First-principles data

r²SCAN+rVV10 predicts that the reaction Si-O + HBr → Si-Br + H-O of one molecule with one Si-O bond in organosilicate glass (SiCOH) with two methyl groups to three Si (modelled as Si27C18O45H54) (at one 1.63 Å bond picked for a low transition state, with the attacked Si bonded to 3 O and 1 C, and the leaving O to 2 Si at an angle of 140° to the bond, with the molecule beside it, before it reacts) (remark: the glass is a bond-switching model) has a Si···O separation of the attacked centre and the leaving atom of 1.65 Å, a separation between the Si under attack and the incoming molecule's Br of 4.02 Å, a distance of the transferred hydrogen atom from the molecule's bromine atom of 1.44 Å and a distance of the transferred hydrogen atom from the leaving oxygen atom of 1.97 Å. r²SCAN+rVV10 gives the reaction Si-OH + H2 → Si-H + H2O of one molecule with one Si-OH bond in amorphous Si<sub>36</sub>O<sub>75</sub>H<sub>6</sub> cell representing SiO<sub>2</sub> with one OH per six silicon atoms (at one 1.62 Å bond picked as typical, with the attacked Si bonded to 4 O, and the leaving O to 1 H and 1 Si at an angle of 116° to the bond, with the molecule beside it, before it reacts) (remark: the glass is a bond-switching model) a Si···O separation of the attacked centre and the leaving atom of 1.63 Å, a distance of the molecule's attacking hydrogen atom from the attacked silicon atom of 3.45 Å, a distance d(H–H) between the molecule's attacking atom and the atom being transferred of 0.74 Å and a distance of the transferred hydrogen atom from the leaving oxygen atom of 3.21 Å.